We ran hybrid DFT (HSE06) on monoclinic (P21/c) HfO2 with La on 3.12% of the cation sites and F on 1.56% of the anion sites (stress-free, one quasi-random Hf31LaO63F cell) (remark: not checked against measurements) and found that its theoretical band gap (counting any defect levels) is 5.74 eV.

We ran HISS on an N(Ga)2(Al) dangling-bond defect near the interfaces of Si3N4 with the polar faces of Al0.25Ga0.75N (0.9 Å into the Al0.25Ga0.75N from interface 2, the N face, (000-1), of Al0.25Ga0.75N against Si3N4, total charge 0, reaction: N• + H2 → N-H + H) (remark: one path at one site in one model; the released atom ends up bonded, not free; an end point may not be fully relaxed; more than one step, with one saddle converged; not checked against measurements) and found that its energy of the transition state relative to the neutral dangling bond alone and H2 in the gas is 0.47 eV.

We ran hybrid DFT (HSE06) on interstitial oxygen in amorphous indium gallium zinc oxide (In:Ga:Zn = 4:1:1) (at a site where it rests at charge 0 as a peroxide ion, with O bonded to Ga at 1.89 Å, In at 2.26 Å, and O bonded to Zn at 1.98 Å, In at 2.21 Å, Ga at 2.21 Å, Fermi level at the conduction band minimum, against ½O2) (remark: a learned potential made the glass; not checked against measurements, and a related check on crystals missed; one site in one model) and found that its formation energy (charge 0) is 1.23 eV.

We ran PBE0-D3(BJ)//ωB97X-D3(BJ) on dissociative electron attachment to gas-phase Ni(OAc)2 producing Ni(OAc)⁻ and OAc (remark: not checked against measurements; a ground state's spin is unsure) and found that its thermochemical threshold energy at 0 K is 3.24 eV.

When a P dopant on an Al site (P_Al) in alpha-Al2O3 (R-3c, #167) (charge 0, atom: O with 1 P at 1.73 Å and 3 Al at 1.88 to 2.18 Å, 1.7 Å from the defect) is calculated with DFT (r2SCAN), the Bader charge of O (ground state) is -1.61 e and the change in the Bader charge of O (from the perfect crystal) is 0.06 e.

We ran transition-state theory on r2SCAN+rVV10 on the reaction Si-H* + SiH3Cl → Si-Cl* + SiH4 on Si(110), with one H on each top Si atom (1.25 nm² cell, gas at 10 Pa) (remark: this method missed its lab check on sticking probabilities) and found that its Arrhenius activation energy of the reaction from the adsorbed state (250 °C) is 1.85 eV, its log10 of the prefactor of the reaction from the adsorbed state in s⁻¹ (250 °C) is 11.4, its log10 of the rate constant of the reaction from the adsorbed state in s⁻¹ (250 °C) is -6.4, its log10 of the reverse rate constant in s⁻¹ (250 °C) is -7.4 and its log10 of the reaction probability per collision (250 °C) is -20.2.

When the vacancy–C complex (V_O–C_O) in beta-Ga2O3 (charge +1, spin 1/2, on the O site with 3 Ga at a mean 1.91 Å and the O site with 4 Ga at a mean 2.01 Å, about Cs symmetry, nucleus: Ga with 3 O at 1.87 to 1.89 Å and 1 C at 1.94 Å, 1.94 Å from the atom with the most spin) is calculated with hybrid DFT (HSE06) (remark: this charge is never the stable one; the isotropic part lacks core polarization), the principal ⁶⁹Ga hyperfine value (smallest in size) is -93.4 MHz, the principal ⁶⁹Ga hyperfine value (middle in size) is -125 MHz and the principal ⁶⁹Ga hyperfine value (largest in size) is -128 MHz.

We ran PBEsol on r2SCAN geometries on the recoil ejection of GeCl from the surface of Si0.5Ge0.5(100)-(2×1), with one Cl on each dimer atom (kick along the outward normal to the group GeCl as a whole, which has 1 Ge-Ge and 2 Ge-Si bonds to the surface and whose Ge lies 2.07 Å below the highest atom, 1.22 nm² cell at 0 K) (remark: not checked against measurements) and found that its frozen-atom removal energy (to take neutral GeCl far away with every atom frozen) is 5.19 eV.

When the reaction Ru(tmm)(CO)3 → Ru(tmm)(CO)2* + CO (Ru(tmm)(CO)3 = tricarbonyl(trimethylenemethane)ruthenium) at a full inhibitor layer of acetic acid (bound by AcOH + OH* → C2H3O2* + H2O; 3.4 per nm²) on amorphous WO3 with 4.1 OH per nm² (a model of tungsten's native oxide) (1.46 nm² cell, gas at 10 Pa) is calculated with transition-state theory on r2SCAN+rVV10 (remark: not checked against measurements; from a constrained structure, not a true saddle; one patch of a glass that a learned potential made; with estimated vibrations), the log10 of the net rate per site in s⁻¹, ignoring competing reactions (150 °C) is -12.3, the log10 of the net rate per site in s⁻¹, ignoring competing reactions (250 °C) is -10.1 and the log10 of the net rate per site in s⁻¹, ignoring competing reactions (350 °C) is -8.6.

We ran HSE06 at r2SCAN's lattice on the N–Ba complex (N_O–Ba_Hf) in monoclinic HfO2 (net charge +3, oxygen site of coordination number 3, defect symmetry C1) and found that its mean distance from N to 2 O neighbours (for the defect's N) is 1.243 Å.

When the aqueous complexation of the [Cu(H2O)4]⁺ cation by the C3H3N2⁻ anion to produce [Cu(C3H4N2)(OH)] + 3 H2O (ligand, in any protonation state: imidazole) is calculated with LC-ωPBE-D3(BJ)/SMD//B3LYP-D4 with no outer waters (remark: the same calculation in ωB97M-V/SMD missed its lab check; the method's mean absolute error on like measurements is 8.8 log units), the log10 of the binding constant at 25 °C is 22.1.

We ran r2SCAN+rVV10 on pseudomorphic Ti on Ta(100) (1 monolayer) and found that its work function is 3.36 eV, its shortest distance from the first layer to substrate Ta is 2.77 Å, its Bader charge per atom of the first layer is 0.61 e, its magnitude of the top layer's Hirshfeld spin moment per atom is 0.00 μB and its top layer's d-band centre relative to the Fermi level is 1.21 eV.